DFT results

DFT-PBE predicts that La$_5$Si$_3$ [I4/mcm] has a formation energy of -0.61 eV per atom. AM05 gives HgP4 [P21/c] (remark: doubtful: it includes the strain energy of another functional's geometry) a formation energy of 0.03 eV per atom. DFT-r2SCAN predicts that PdNiSn2 [Pmc21] has a formation energy of -0.32 eV per atom. SevenNet-l3i5 (machine-learned potential) predicts that a freestanding sheet of BiFS$_2$Sr has a formation energy of -1.78 eV per atom.